First-principles data

As dangling bond (backed by two Ga) with S in place of the As near the interface of Al2O3 on As-terminated GaAs(001), 0.7 Å into the GaAs from interface 1, the upper As-terminated (001) face of GaAs against Al2O3 by HISS (remark: one site in one model; one charge is only metastable; the carrier is trapped on other atoms nearby; the same calculation in HSE06 missed its lab check) => +2/+1 trap level above the GaAs valence band edge -0.14 eV
interstitial H atom near the interface of HfO$_{2}$ with GaAs(110), 0.2 Å into the GaAs from interface 2, the lower (110) face of GaAs against HfO2, bonded to 1 O at charge +1, bonded to 2 Hf at charge -1 by DFT-r2SCAN (remark: one site in one model; its depth differs with its charge; the same calculation in HSE06 missed its lab check) => +1/-1 trap level above the GaAs valence band edge 0.36 eV